Calculations on Cr migration by the vacancy mechanism in RhAl in Pm-3m (on Al's site, paired with a vacancy of Al) with r²SCAN (remark: not checked against measurements) yield a solute–vacancy binding energy (positive = attractive) of -0.07 eV.